Simulation summary

We ran r2SCAN ΔSCF on r2SCAN+rVV10 geometries on a surface Rh atom (bonded to H and 9 Rh, and to Si of the adsorbate; 0.2 Å above the adsorbate-free surface's top heavy atom) beside reacted SiH(NMe2)3 (split into C6H18N3Si (on Rh) and H (on Rh)) on pristine Rh(111) (adsorbed at a surface density of 1.01 × 10¹⁴ per cm²) (remark: its lab check passed, but had no case like this; other products may be lower) and found that its Rh 3d5/2 binding energy (referenced to the Fermi level, calibrated to one measured line) is 307.12 eV, its Rh 3d5/2 BE shift from the substrate signal is -0.10 eV, its initial-state term of ΔEB(Rh 3d5/2) relative to the substrate line is -0.41 eV and its Rh 3d5/2 XPS shift due to final-state effects, measured from the substrate's own peak is 0.31 eV.